DFT results

Formula & Space group & System & Theory & Remark & Result \\
\hline
amorphous In-Zn mixed oxide with a molar In-to-Zn ratio of 2:1 & - & In atom (bonded to 5 O and 1 H; to 6 O without the defect; 1.86 Å from the defect) at interstitial H (charge -1; as H on metal; nearest metals Zn at 1.7 Å, In at 1.9 Å, In at 2.7 Å, In at 3.1 Å and In at 3.2 Å) & HSE06 on r2SCAN geometries & such values missed their lab check, which had only other elements; a learned potential made the glass; usually not the lowest form at this charge & quadrupole coupling C_Q of ¹¹⁵In 186 MHz \\
hydroxylated monoclinic ZrO2(-111) with 2.3 terminal OH, 2.3 bridging OH and 2.3 H2O per nm² & - & etch step HF(g) → F (on 1 Zr) + H (on 1 O) (HF splitting its H-F bond, starting over Zr and O), simulation cell of 1.33 nm² & HSE06-D3(BJ)//r2SCAN+rVV10 & not checked against measurements & adsorption energy before reaction (negative if bound) -0.77 eV; reaction energy (from the separated reactants to the product) -1.59 eV; energy of the same dissociation (from the separated reactants to its lowest product found, which may be bonded otherwise than in the equation) -1.65 eV \\
RhSi & Pnma & Os on the Rh site, rich limits from the elemental reference phases or the onset of spontaneous vacancy formation, neglecting secondary compound phases & RPBE on r2SCAN geometries & not checked against measurements & solution energy (Rh-rich, Os from bulk Os) 1.01 eV; solution energy (Si-rich, Os from bulk Os) -0.57 eV \\
aqueous cleavage of the Si-O bond of Si(OSiH3)2(O⁻)-OSiH3 (a cluster model of SiO2 in an alkali) by water (helped by H3PO4) & - & with 3 extra explicit water molecules and 1 M etchant, via an associative route & PBE0-D3(BJ)/SMD//B3LYP-D4 & this method missed its lab check & Gibbs energy barrier at 25 °C (largest rise from the reactants or any minimum reached first) 56.3 kJ/mol; log10 of the Eyring rate per bond in s⁻¹ (25 °C, 1 mol/L of etchant) 2.9 \\
GaN & - & F–Mn defect pair (F_{N}–Mn_{Ga}), most stable geometry for each charge state & DFT-HSE06 & not checked against measurements & lowest principal value of the elastic dipole (positive if it expands the crystal) (charge -1, Fermi level at the valence band top) 4.4 eV; middle principal value of the elastic dipole (positive if it expands the crystal) (charge -1, Fermi level at the valence band top) 8.9 eV; highest principal value of the elastic dipole (positive if it expands the crystal) (charge -1, Fermi level at the valence band top) 18.6 eV \\
F adsorbed on clean W(100), coverage 5.0 nm⁻² & - & reaction 1/2 F2(g) → F(surface), surface area of 0.80 nm² per cell & rev-vdW-DF2//r2SCAN+rVV10 & r2SCAN+rVV10 missed its lab check; r2SCAN+rVV10's magnetism here may be an artefact & mean reaction energy (from zero up to this coverage) -4.50 eV; mean reaction energy (from 2.5 per nm² up to this coverage) -4.50 eV \\
P_Si near the interface of SiO2 with the polar (0001) and (000-1) faces of 4H-SiC & - & 3.2 Å deep in 4H-SiC, interface 1, Si-face (0001) 4H-SiC/SiO2 & HISS & one site in one model; shallow levels aren't counted & stable charge across the gap of 4H-SiC 1 e \\
HfO4Zr & Pc & N–N defect pair (N_{O}–N_{O}), chemically ordered alloy, most stable configuration at every charge state & DD-r2SCAN & the supercell may bias an open shell's anisotropy; not checked against measurements & slope of the formation energy with tensile biaxial strain in the (001) plane (charge +1, Fermi level at the valence band top) -60 meV/%; slope of the formation energy with tensile strain under uniaxial stress along [100] (charge +1, Fermi level at the valence band top) 21 meV/% \\
Al2O3 on GaN(0001) & - & Ga atom (bonded to 3 N at 1.93 to 1.97 Å; 1.9 Å from the defect's centre; 1.7 Å into the GaN from the interface at the N face (000-1) of GaN) at an N vacancy (charge +1; 0.9 Å into the GaN from the interface at the N face (000-1) of GaN) in a stack & PBEsol ΔSCF on HSE06 geometries & atoms' shifts narrowly missed their lab check; one small model of the interface; the glass has partly ordered & core-level Ga 2p binding-energy shift (relative to the same atom without the defect) 0.40 eV; initial-state part of the Ga 2p shift (relative to the same atom without the defect) 0.80 eV; final-state (screening) part of the Ga 2p shift (relative to the same atom without the defect) -0.40 eV \\
AlGaSb2 & P-4m2 & Nb on the Al site, ordered alloy, under the most favorable growth conditions for the defect, Δμ_Nb = -0.81 eV and Δμ_Al = -0.37 eV relative to the elemental phases & r2SCAN+rVV10 with HSE06 band edges & not checked against measurements & formation energy with Fermi level at valence band top (charge +1) 2.50 eV; formation energy with Fermi level at valence band top (charge 0) 2.60 eV; formation energy with Fermi level at valence band top (charge -2) 5.75 eV; formation energy with Fermi level at valence band top (charge -3) 6.88 eV; formation energy with Fermi level in mid gap 2.60 eV \\
CH3OH(a) → CH2OH(a) + H(a) on the Ru(0001) surface with a preadsorbed chlorine density of 5.9 atoms/nm² & - & in-plane cell area 1.02 nm² & RPBE//rev-vdW-DF2 & not checked against measurements & reaction energy (each species adsorbed separately) 0.47 eV \\
reaction Ti(N(CH3)2)3(Cp)* → Ti(N(CH3)2)2(Cp)* + N(CH3)2* on Si-terminated TiSi(210) (axes b < c < a) & - & - & RPBE//rev-vdW-DF2 & - & energy of the transition state relative to the gas-phase reactant 1.41 eV \\
MgAl2O4 spinel & Fd-3m & Ce on Al's site & DD-RSH-CAM & - & distance from the Ce atom to its nearest neighbour, O (charge +1) 2.17 Å; displacement of the Ce atom from the lattice site (charge +1) 0.00 Å; distance from the Ce atom to its nearest neighbour, O (charge 0) 2.26 Å; displacement of the Ce atom from the lattice site (charge 0) 0.01 Å; distance from the Ce atom to its nearest neighbour, O (charge -1) 2.30 Å; displacement of the Ce atom from the lattice site (charge -1) 0.07 Å \\
reaction Cu(cod)* → Cu(cyclo[CH2CH2CHCHCH2CHCHCH])* + H* on Al/Cu-terminated θ-CuAl2(101) & - & cod: 1,5-cyclooctadiene & optB88-vdW//rev-vdW-DF2 & this method puts whole depositions too far uphill & reaction energy (each species adsorbed separately) 0.07 eV \\
non-crystalline In–Ga–Zn oxide with [In]:[Ga]:[Zn] = 10:1:1 & - & O atom (bonded to 3 In and 1 Ga; 2.41 Å from the defect) at an O vacancy holding one H (charge +1; as H on metal; the missing O was bonded to 2 In and 1 Ga; nearest metals In at 1.8 Å, In at 2.2 Å, Ga at 2.8 Å, In at 3.2 Å and In at 3.6 Å) & LAK on r2SCAN geometries & such values missed their lab check; a learned potential made the glass & quadrupole coupling C_Q of ¹⁷O -3.29 MHz \\
amorphous Ga-Zn mixed oxide with a molar Ga-to-Zn ratio of 1:5 & - & random atom, defect-free & HSE06 ΔSCF on r2SCAN geometries & not checked against measurements; a learned potential made the glass & core-level Zn 2p binding-energy shift (relative to its element's mean in the defect-free film, mean over 14 sites) 0.06 eV; core-level Zn 2p binding-energy shift (relative to its element's mean in the defect-free film, lowest of 14 sites) -0.70 eV; core-level Zn 2p binding-energy shift (relative to its element's mean in the defect-free film, highest of 14 sites) 0.89 eV; scatter (1σ) of the core-level Zn 2p binding-energy shift (over 14 sites) 0.40 eV; core-level Zn 2p binding-energy shift (relative to its element's mean in the defect-free film, mean over the 3 sites where it's bonded to 3 O) 0.67 eV; core-level Zn 2p binding-energy shift (relative to its element's mean in the defect-free film, mean over the 10 sites where it's bonded to 4 O) -0.10 eV \\
an O vacancy near the interface of amorphous Al2O3 on β-Ga2O3(-201) & - & 6.0 Å into the β-Ga2O3 from interface 1 & DFT-r2SCAN & one site in one model; the same calculation in HSE06 missed its lab check & transition level above valence band of β-Ga2O3 (+2/0) 2.28 eV \\
the reactant complex of the gas-phase ligand exchange WOF4 + SiH3N(CH3)2 → WO(N(CH3)2)F3 + SiH3F & - & singlet & ωB97X-D3(BJ) & - & Si-F distance (bond that the reaction forms) 2.80 Å; Si-F Mayer bond order (bond that the reaction forms) 0.04 \\
amorphous hydrogenated silicon with 10 at.% hydrogen content (simulated as H12Si108) & - & reaction Si-H + CH3OH → Si-OCH3 + H2 of one molecule with one Si-H bond, one 1.49-Å bond chosen because its product lies low, the Si under attack bonded to 1 H and 3 Si, the departing H to 1 Si & rev-vdW-DF2 on r2SCAN+rVV10 geometries & the same calculation in r2SCAN+rVV10 missed its lab check on reaction energies; a learned potential made the glass; some cells of the glass have a lower form & reaction energy (from the free gas and the empty glass, with the by-product removed to the gas, negative if favourable) -0.79 eV \\
otherwise clean Si(001)-2×1, with one C atom in the nearest like top site that isn't bonded to the site & - & reaction SiH2Cl* → SiHCl* + H* (decomposition of an adsorbed fragment; the group's H moves to a surface Si atom that is three or more bonds from its site, and its Si atom bonds to a surface C atom that is two bonds from its site) at the two atoms of one dimer (Si-SiH2Cl and Si-Cl), 2.36 nm² cell & transition-state theory on r2SCAN+rVV10 & this method missed its lab check on barriers; a lower path may exist; the reference surface relaxed to a lower form & log10 of the rate constant of crossing the barrier in s⁻¹ (400 °C) 1.6 \\
beta-N4Si3 & P6_3/m & P–Ti defect pair (P_{Si}–Ti_{Si}), most stable geometry for each charge state & DFT-HSE06 & the supercell may bias an open shell's anisotropy; not checked against measurements & transition level above the valence band top at a hydrostatic volume change of -1.5% (0/-2) 4.455 eV; transition level above the valence band top at a hydrostatic volume change of +1.5% (0/-2) 4.323 eV; transition level above the valence band top at -2% biaxial strain in the (001) plane (0/-2) 4.642 eV; transition level above the valence band top at +2% biaxial strain in the (001) plane (0/-2) 4.084 eV; transition level above the valence band top at -1% strain under uniaxial stress along [100] in the most favourable orientation (0/-2) 4.425 eV; transition level above the valence band top at +1% strain under uniaxial stress along [100] in the most favourable orientation (0/-2) 4.320 eV \\
HfSi2 & Cmcm & unsupported 0.55-nm-thick nanosheet with (001) faces, made, 3 atomic layers thick, [1-10] transport direction, T = 300 K & PBEsol on rescaled r2SCAN geometries & not checked against measurements & ballistic conductance per width 4.14 G₀/nm; ballistic conductance per cross-sectional area 0.591 ×10¹⁵ S/m²; ratio to the bulk's ballistic conductance per area 2.29; ratio to the bulk's conductivity (at the same constant relaxation time) 2.87 \\
Ga-substituted Pbca Hf0.25Zr0.75O2 (antipolar orthorhombic), Ga/(all cations) = 6.25%, compensating O vacancy site fraction = 1.56% & - & stress-free, Zr23Hf7Ga2O63 SQS supercell, one configuration & DFT-r2SCAN & not checked against measurements & energy relative to the polar Pca21 phase 5.4 meV per formula unit \\
gas-phase reaction Nb(CH3)3Cl2 → Nb(CH3)3Cl + Cl & - & - & a collision-limit estimate on r2SCAN-D4//PBE0-D3(BJ) with Lindemann falloff & not checked against measurements & log10 of an upper bound on the rate constant in s⁻¹ (300 °C, in 100 Pa of N2) -17.3 \\
oxygen vacancy near the interface between Al2O3 and In-terminated InP(001) & - & 3.5 Å into the amorphous Al2O3 from interface 1, the upper cation-terminated (001) face of InP against Al2O3, at a site bonded to 3 Al & DFT-HSE06 & one site in one model & net spin moment (charge state +2) 0.00 μB; shortest distance across the vacancy, Al-Al (charge state +2) 3.34 Å \\
non-crystalline In–Ga–Zn oxide with [In]:[Ga]:[Zn] = 4:2:3 & - & Zn atom (neighbours O at 1.92, 1.99 and 2.00 Å; H at 1.58 Å; nearest metal In at 3.02 Å; 1.58 Å from the defect) at an O vacancy with one H 3.7 Å away (charge -1; as H on metal; the missing O was bonded to 1 In, 1 Ga and 2 Zn; the metals nearest to the vacant site are Zn at 1.6 Å, In at 2.0 Å, In at 2.2 Å, Zn at 2.3 Å and Ga at 3.0 Å) & DFT-r2SCAN & not checked against measurements; a learned potential made the glass; it may ionize in a larger cell; metals trap two of the electrons, and in HSE06 such forms are almost never as stable as charge +1; without the cell's charged background, about 0.2 eV higher per unit of positive charge; with the core hole its sign may differ & initial-state Zn 1s binding-energy shift (relative to its element's mean in the defect-free film) 0.24 eV; initial-state Zn 1s binding-energy shift (relative to the same atom without the defect) -0.04 eV \\
α-cristobalite SiO2(101) with 4.9 single silanols per nm² & - & band of the Hf-O stretch of OH bonded to Hf and Zr (one mode per cell) at the reacting site after the step Zr-O-H* + HfCl4 → Zr-O-HfCl3* + HCl (earlier: ZrCl4 binds at O-H and loses Cl as HCl, then H2O replaces the grafted group's Cl with OH, releasing HCl (three times)), 1.6 nm² cell & r2SCAN+rVV10 & such values missed their lab check in r2SCAN+rVV10; the product may have lower forms; less sure, as it couples to atoms that were held & harmonic wavenumber 396 cm-1; harmonic wavenumber with D in place of H 373 cm-1 \\
bare In0.5Ga0.5As(110) surface & - & recoil ejection of As from the surface, kick 25° from the outward normal at a random open azimuth to the As atom, which has 2 As-In and 1 As-Ga bonds to the surface and is outermost, 1.46 nm² cell at 0 K & PBEsol on r2SCAN geometries & not checked against measurements & frozen-atom removal energy (to take neutral As far away with every atom frozen) 5.47 eV \\
bixbyite In2O3 & Ia-3 & Si on In's site next to Zn on In's site, charge 0, C1 symmetry & HSE06 at r2SCAN's lattice & the structure may be metastable in r2SCAN & mean distance from Si to 4 O neighbours (for the defect's Si) 1.683 Å \\
amorphous Ga-Zn mixed oxide with a molar Ga-to-Zn ratio of 1:1 & - & O atom (bonded to 1 Ga and 3 Zn; 3.89 Å from the defect) at an O vacancy (charge +2; the missing O was bonded to 2 Ga and 1 Zn; nearest metals Ga at 2.0 Å, Ga at 2.1 Å, Zn at 2.5 Å, Ga at 3.3 Å and Ga at 3.4 Å) & LAK on r2SCAN geometries & such values missed their lab check; a learned potential made the glass; the sign means little, as η is near 1 & quadrupole coupling C_Q of ¹⁷O -2.64 MHz \\
AlAs4In3 & P-43m & Re on the Al site, ordered alloy & r2SCAN+rVV10 with HSE06 band edges & a charge may not be stable & highest stable charge 2 e \\
bare Pd(111) & - & surface Pd atom (bonded to 9 Pd, and to N of the adsorbate; 0.1 Å above the adsorbate-free surface's top heavy atom; one of 4 alike) beside the adsorbed product of the step N2H4 → NH2* + NH2* (N2H4 dissociates at its N-N bond), coverage 0.95 per nm² & PBEsol ΔSCF on r2SCAN+rVV10 geometries & the product may have lower forms & core-level Pd 3d5/2 binding energy (from the Fermi level, calibrated to one measured line) 335.51 eV; core-level Pd 3d5/2 binding-energy shift (relative to the substrate's own line) 0.42 eV \\